Calculated properties

We ran DFT-PBEsol on a two-dimensional structure of W$_3$MoP$_4$Br$_4$ (remark: doubtful: it includes the strain energy of another functional's geometry) and found that its E$_{mix}$ (reference: MoPBr and WPBr sheets of the same type) is -2.555 meV atom⁻¹. We ran SevenNet-0+D3(BJ) (machine-learned potential) on a two-dimensional structure of WMo$_3$P$_4$Br$_4$ (remark: doubtful: the cell and its end members may not have kept one structure) and found that its E$_{mix}$ (reference: MoPBr and WPBr sheets of the same type) is 0.567 meV atom⁻¹. We ran DFT-PBEsol on a sheet of MoWP₂Br₂ (remark: doubtful: it includes the strain energy of another functional's geometry) and found that its E$_{mix}$ (reference: MoPBr and WPBr sheets of the same type) is -3.273 meV atom⁻¹.